Simulation summary

With PBEsol ΔSCF on r2SCAN+rVV10 geometries, we obtain for an N atom (in C9H24HfN3; bonded to 2 C and Hf) of the adsorbed product of the step Hf(NEtMe)4 → Hf(NEtMe)3* + NEtMe* on clean monoclinic HfO2(-111) surface (coverage 0.76 per nm²) (remark: not checked against measurements; the product may have lower forms) a N 1s core-electron binding energy (CEBE) relative to that of N with 2 C and one Hf as bonded neighbors in the free TEMAH molecule of 0.15 eV.
With CCSD(T)//PBE0-D3(BJ), we obtain for the gas-phase reaction Ni(dmae)2 → Ni(dmae) + dmae (dmae: 2-dimethylaminoethoxo) (remark: not checked against measurements; a ground state's spin is unsure; the program warned about an electronic state) a bond dissociation enthalpy at 298 K of 483.6 kJ/mol.
With PBEsol (partly with r2SCAN force constants) + T-matrix and Boltzmann transport, we obtain for the point defect Ge_Si in 4H-CSi (4H polytype, hexagonal (h) Si site, neutral, averaged over directions) (remark: the same calculation in r2SCAN missed its lab check) a n_defect for a 10% reduction in κL at room temperature of 5e+18 cm^-3 and a n_defect for a 50% reduction in κL at room temperature of 1e+20 cm^-3.
Calculations on Bi on Te's site in free-standing monolayer 2H-MoTe2 with HSE06 (remark: not checked against measurements) yield a charge-neutral formation energy, solid Bi and solid Te references of 1.59 eV.
Calculations on Al(CH3)Cl(a) → Al(CH3)(a) + Cl(a) on the Rh(111) facet with rev-vdW-DF2 (remark: the saddle is mainly another motion than the bond's breaking) yield an Al-Cl bond length in the transition state (breaking bond) of 2.40 Å, an imaginary frequency of the transition state (magnitude, rigid slab) of 55 1/cm, a q_ads(TS), net Bader charge of 0.77 e and a ΔE_ZPE‡ for the forward reaction of -0.01 eV.
Calculations on the gas-phase reaction MoOCl4 + SiH3OH → Mo(OSiH3)(OH)Cl4 (second reactant: a molecular model of a lone silanol, in its smallest model; surface modeled: silica) with transition-state theory with Eckart tunneling on r2SCAN-D4//ωB97X-D3(BJ) (ωB97X-V for some structures) (remark: not checked against measurements) yield a log10 k at 100 °C (high-pressure limit, k in cm³ molecule⁻¹ s⁻¹) of -24.6, a log10 k at 200 °C (high-pressure limit, k in cm³ molecule⁻¹ s⁻¹) of -22.6, a log10 k at 300 °C (high-pressure limit, k in cm³ molecule⁻¹ s⁻¹) of -21.1 and a log10 k at 400 °C (high-pressure limit, k in cm³ molecule⁻¹ s⁻¹) of -20.1.
With ωB97M-V/SMD//B3LYP-D4 with 12 explicit outer waters, we obtain for the formation of [Hf(HO2)2(OH)2(H2O)2] and H2O from [Hf(HO2)(OH)3(H2O)2] and H2O2 in aqueous solution (ligand, in any protonation state: peroxide) (remark: not checked against measurements, and ωB97M-V/SMD's mean absolute error on binding constants is 1.8 log units) a common logarithm of the reaction equilibrium constant at 25 °C of -0.1 and a standard free energy of reaction (ΔG°_r, 25 °C) of 0.6 kJ/mol.
With transition-state theory on RPBE with r2SCAN+rVV10's prefactor, we obtain for an isolated Co adatom on the clean (010) surface of NiSi (space group Pnma, shortest axis b) (remark: the same calculation in r2SCAN+rVV10 missed its lab check on barriers; functionals disagree on its spin; the thin slab distorts; the surface is metastable, as it has a lower form; the prefactor is assumed, and may be tenfold off) a Γ_hop per path in the second easiest direction at 25 °C of 1.5e-24 s⁻¹, a Γ_hop per path in the second easiest direction at 100 °C of 3.7e-17 s⁻¹, a Γ_hop per path in the second easiest direction at 250 °C of 9.6e-09 s⁻¹ and a Γ_hop per path in the second easiest direction at 400 °C of 0.00045 s⁻¹.
Calculations on an O atom (bonded to 1 In, 1 Ga and 1 Zn; 2.86 Å from the defect) at an O vacancy holding two H (charge 0; as two H on metals; the missing O was bonded to 2 Ga and 2 Zn; nearest metals Ga at 1.8 Å, Zn at 2.1 Å, Ga at 2.7 Å, Zn at 2.7 Å and Zn at 3.6 Å) in amorphous InGaZnO4 of low density (5.24 g/cm³) with r²SCAN (remark: not checked against measurements; a learned potential made the glass; includes a lasting rearrangement of the glass; with the core hole its sign may differ) yield an O 1s BE shift (initial state only) vs. mean O BE of the defect-free film of -0.53 eV and an initial-state O 1s core-level binding energy shift relative to the same atom in the defect-free structure of -0.62 eV.
With r2SCAN+rVV10, we obtain for Pt(MeCp)Me3 adsorbed on Si(100)-(2×1), with one F on each dimer atom (coverage 0.85 per nm², intact) a shortest non-bonded adsorbate H to surface Si distance of 2.95 Å and a largest Pt-C bond length change upon adsorption of -0.019 Å.
Calculations on the point defect C_B in BN in F-43m (charge +1, no free-carrier scattering, 1e20 defects/cm³) with PBEsol (partly with r2SCAN force constants) + T-matrix and Boltzmann transport (remark: the same calculation in r2SCAN missed its lab check on dopants that give free carriers; the defect's scattering is probably a little low) yield a lattice thermal conductivity reduction at room temperature of 6.0 % and a defect-induced thermal resistivity at room temperature of 0.073 m K/kW.
Calculations on the point defect Li_Al in AlN (with the pure elements as reservoirs) with HSE06 (remark: not checked against measurements) yield a formation energy with the Fermi level at midgap of 3.85 eV, a lowest-formation-energy charge state at midgap of -2 e, a defect formation energy ΔHD,q (q = +4, EF = EV) of 5.61 eV, a defect formation energy ΔHD,q (q = 0, EF = EV) of 6.56 eV, a defect formation energy ΔHD,q (q = -1, EF = EV) of 7.63 eV and a defect formation energy ΔHD,q (q = -2, EF = EV) of 9.45 eV.
Calculations on antipolar orthorhombic (Pbca) HfO2 with Ti on 12.5% of the cation sites (stress-free, one quasi-random Hf28Ti4O64 cell) with r2SCAN+rVV10 (remark: not checked against measurements) yield a shortest pseudocubic lattice parameter of 4.953 Å, a pseudocubic lattice parameter bpc, with apc ≤ bpc ≤ cpc of 5.019 Å and a longest pseudocubic axis of 5.187 Å.
With B2GP-PLYP-D3(BJ)//ωB97X-D3(BJ), we obtain for gaseous SeF3 (name: selenium trifluoride) an adiabatic electron affinity (AEA) of 3.17 eV.
With harmonic transition-state theory on rev-vdW-DF2, we obtain for the splitting of CH3C(C)CH2* into CH3CC* and CH2* on the Al3Ta(110) surface with aluminum as the outermost layer (remark: this method missed its lab check on barriers) a log₁₀ of the forward rate constant kf (s⁻¹) at 200 °C of 1.0, a log₁₀ of the forward rate constant kf (s⁻¹) at 300 °C of 3.3, a log₁₀ of the forward rate constant kf (s⁻¹) at 400 °C of 4.8 and a log10 of the reverse rate constant in s⁻¹ at 300 °C, per site at unit coverages of 6.2.
Calculations on Pca21-phase ZrO2 doped with 3.12% Y and 3.12% Sc (cation-site basis) and containing 1.56% compensating O vacancies (O-site basis) (stress-free, one quasi-random Zr30YScO63 cell, single domain, axis 1 the long one and 3 along the polarization as counted from fluorite) with PBEsol (remark: not checked against measurements) yield a piezoelectric modulus d33 of -2.3 pm/V, a piezoelectric modulus d31 of -1.7 pm/V, a piezoelectric modulus d32 of -2.8 pm/V, a piezoelectric modulus d15 of -2.6 pm/V, a piezoelectric modulus d24 of 10.1 pm/V and a d33,f (clamped film, along c) of -3.79 pm/V.
Calculations on the point defect H_i in HfO4Zr in Pc (net spin 0 μB at charge +1 and 1 μB at charge 0) with r²SCAN (remark: one charge is never the lowest (negative U); this method missed its lab check) yield a (+/0) thermodynamic transition level above the valence band edge of 4.40 eV and a (+/0) thermodynamic transition level below the conduction band edge of 0.07 eV.
Calculations on an ordered monolayer of the sulfonic acid C12H26O3S (R-SO3H → RSO3* + ½ H2, R = dodecyl) on clean W(110) single-crystal surface with rev-vdW-DF2 (remark: not checked against measurements; a small difference, which magnifies errors) yield a ΔE_rxn per additional molecule for a coverage change from 3.54 to 4.04 nm⁻² (exothermic if negative) of -3.9 eV and a ΔE_rxn per additional molecule for a coverage change from 4.04 to 4.72 nm⁻² (exothermic if negative) of -3.9 eV.
Calculations on substitutional As at the Ir site 0.6 Å below the Si-terminated IrSi(011) surface (axes b < a < c, As relaxes off the site) with rev-vdW-DF2 (remark: this method missed its lab check on pure metals) yield an energy change on replacing one iridium atom with arsenic drawn from gaseous AsH3 less 3/2 H2, the removed atom going to solid iridium of -0.23 eV.
With r2SCAN-D4//ωB97X-D3(BJ), we obtain for the gas-phase dissociation HfCpBr2 → HfCpBr + Br (remark: not checked against measurements; a ground state's spin is unsure) a BDE at 0 K of 4.73 eV.
With scalar-relativistic r2SCAN, we obtain for the F + Cs system (two neutral atoms in free space) (lowest electronic state found, spin-unrestricted) a N↑ − N↓ at 0.5 Å separation of 2, a N↑ − N↓ at 0.6 Å separation of 0.00, a N↑ − N↓ at 0.7 Å separation of 0.00, a N↑ − N↓ at 0.8 Å separation of 0.00, a N↑ − N↓ at 0.9 Å separation of 0.00 and a N↑ − N↓ at 1 Å separation of 0.00.
Calculations on an O atom (bonded to 3 Ga; 3.83 Å from the defect) at an O vacancy (charge +2; the missing O was bonded to 3 Ga; nearest metals Ga at 2.6 Å, Ga at 2.8 Å, Ga at 2.8 Å, Ga at 3.0 Å and Ga at 3.2 Å) in amorphous Ga2O3 with r²SCAN (remark: not checked against measurements; a learned potential made the glass; without the cell's charged background, about 0.2 eV higher per unit of positive charge; with the core hole its sign may differ) yield an O 1s BE shift (initial state only) vs. mean O BE of the defect-free film of -0.07 eV and an initial-state O 1s core-level binding energy shift relative to the same atom in the defect-free structure of 0.06 eV.
Calculations on Ti migration by the interstitial mechanism in wurtzite GaN in P63mc (path: the lowest for long-range travel within one plane, charge +3) with r²SCAN (remark: the supercell may bias an open shell's anisotropy; not checked against measurements) yield a lowest principal value of the elastic dipole difference, saddle point minus orientation-averaged ground state (positive = expansive) of -3.9 eV, an intermediate principal component of the activation elastic dipole, saddle point minus orientation-averaged ground state (positive if it expands the crystal) of 6.5 eV and a max. principal value of the migration dipole tensor, transition state minus orientational average of the ground state (> 0 for expansion) of 12.3 eV.
Calculations on the aqueous equilibrium [BiCl4(H2O)2]⁻ + Cl⁻ ⇌ [BiCl5(H2O)]²⁻ + H2O with ωB97M-V/SMD//B3LYP-D4 with 12 explicit outer waters (remark: this method missed its lab check; the method's mean absolute error on like measurements is 1.8 log units; a species may have a lower form) yield a log stability constant (log₁₀ K) at 25 °C of -1.2 and a standard free energy of reaction (ΔG°_r, 25 °C) of 6.9 kJ/mol.
With r2SCAN with HSE06 band edges, we obtain for the point defect Ge_Al in Al7BN8 in Cm (an ordered alloy, on the 4b site with 4 N neighbours at a mean 1.88 Å, in the growth that favours it most, with chemical potentials relative to the elements of 0 eV for Ge and -2.23 eV for Al) (remark: the host itself is unstable; the chemical potentials are unsure; not checked against measurements) a defect formation energy ΔHD,q (q = -2, EF = EV) of 11.27 eV and a defect formation energy ΔHD,q (q = -3, EF = EV) of 17.06 eV.
With scalar-relativistic r2SCAN, we obtain for an isolated pair of neutral In and Te atoms (lowest electronic state found, head-on collision, by centre-of-mass energy) (remark: not checked against measurements) a minimum internuclear distance at a collision energy of 1000 eV of 0.732 Å and a minimum internuclear distance at a collision energy of 3000 eV of 0.528 Å.
With PBEsol, we obtain for Sc-doped rocksalt GaN with 37.5% of the cation sites substituted (stress-free, one quasi-random Ga30Sc18N48 cell) a lattice constant a of 4.326 Å.
Calculations on the band of the O-H stretch of weakly hydrogen-bonded OH bonded to Si (2 modes per cell) at the reacting site before the step O-H* + HfCl4 → O-HfCl3* + HCl on α-cristobalite SiO2(101) with 4.9 single silanols per nm² (1.6 nm² cell) with rev-vdW-DF2 (remark: not checked against measurements) yield an integrated IR absorption intensity per cell, polarised along the surface normal of 34 km/mol.
With ωB97X-D3(BJ), we obtain for gaseous InH3(PH3)⁺ (doublet, in loosely held pieces, cation of: trihydrido(phosphine)indium) a zero-point vibrational energy of 1.217 eV, a smallest harmonic wavenumber of 53 1/cm and a max. harmonic vib. freq. of 4282 1/cm.
Calculations on polar orthorhombic (space group No. 29) HfO2 with Si on 3.12% of cation sites and uncompensated V_O on 1.56% of the O sublattice (stress-free, one quasi-random Hf31SiO63 cell) with LDA (remark: not checked against measurements) yield a Hill average of the bulk modulus, KH of 232 GPa and a Hill-averaged shear modulus of 114 GPa.
With r²SCAN, we obtain for N trapped at a vacancy of Ti in TiSi2 in Fddd (N next to 2 Si) a N Bader charge of -2.08 e and a N Bader volume of 14.1 Å3.
With HSE06, we obtain for interstitial Ta in alpha-Al2O3 in R-3c (with the pure elements as reservoirs) (remark: a lower state may be missing; a hybrid suits this metal reservoir poorly; not checked against measurements) a defect formation energy ΔHD,q (q = +3, EF = EV) of -3.81 eV, a defect formation energy ΔHD,q (q = +1, EF = EV) of 6.69 eV, a defect formation energy ΔHD,q (q = 0, EF = EV) of 13.71 eV, a defect formation energy ΔHD,q (q = -2, EF = EV) of 27.97 eV and a defect formation energy ΔHD,q (q = -3, EF = EV) of 35.68 eV.